Simulation summary

Within DFT (r2SCAN), Al2PdIr in P4/mmm is found to have a width of hyperbolic range of 0.00 eV and a mean interband ε2 from 800 to 2500 nm of 20.

Pt6Mn2B in Fm-3m was studied in DFT (r2SCAN), where its electrons per atom (filled shells, Mn 3d) equals 5.4, its band centre from the Fermi level (filled shells, Mn 3d) equals -3.09 eV, its electrons per atom (filled shells, Pt 5d) equals 9.0, its band centre from the Fermi level (filled shells, Pt 5d) equals -3.47 eV, its electrons per atom (filled shells, B 2p) equals 2.6 and its band centre from the Fermi level (filled shells, B 2p) equals -6.00 eV.